Simulation summary

When InAlN2 [Pna21] is calculated with DFT (r2SCAN), the specific heat at 300 K is 0.410 J/(g K).